Calculated properties

trigonal YBe4Al4P8 (P-3m1, #164); r²SCAN; cell volume per atom: 18 Å3/atom